Computed values

Calculations on tetragonal Ga1 Ti2 Zn1 (P4/mmm) with PET-OMat-S (machine-learned potential) yield an E_form of -0.4 eV atom⁻¹.
With SevenNet-l3i5 (machine-learned potential), we obtain for UAgGa (P63/mmc) an E_form of 0.0 eV atom⁻¹.
Experimentally, Na3P (Na3As type, P63/mmc) has a formation enthalpy of -32 kcal/mol, or -0.347 eV/atom. Calculations on Na3P (Pm-3m) with HSE06 yield an E_form of -0.3 eV atom⁻¹.
With PET-OMAD-S (machine-learned potential), we obtain for orthorhombic Al3 As5 B2 (Imm2) an E_form of -0.1 eV atom⁻¹.
With LAK, we obtain for orthorhombic Si4 Ta3 Zr3 (Amm2) (remark: doubtful: it includes the strain energy of another functional's geometry) an E_form of -0.8 eV atom⁻¹.
With RPA@r2SCAN, we obtain for tetragonal Mo1 Nb3 Ru2 (P4/mmm) an E_form of -0.2 eV atom⁻¹.
Calculations on orthorhombic Cu1 Ga2 Sc1 (Cmcm) with HSE06 yield an E_form of -0.5 eV atom⁻¹.
With r2SCAN, we obtain for rhombohedral Cr1 N4 Nb1 V2 (R3m) an E_form of -1.1 eV atom⁻¹.
With SevenNet-l3i5 (machine-learned potential), we obtain for trigonal Mo3 Se7 Te1 V1 (P3m1) (remark: doubtful: it includes the strain energy of another functional's geometry) an E_form of -0.6 eV atom⁻¹.
Calculations on monoclinic C3H9Br2ISe (C2/c) with r2SCAN yield an E_form of -0.3 eV atom⁻¹.
Calculations on MoPt3Te8 (C2/m) with BEEF-vdW (remark: doubtful: it includes the strain energy of another functional's geometry) yield an E_form of -0.2 eV atom⁻¹.
Calculations on Sn2Pb7Si (Cm) with PET-OMAD-S (machine-learned potential) yield an E_form of 0.3 eV atom⁻¹.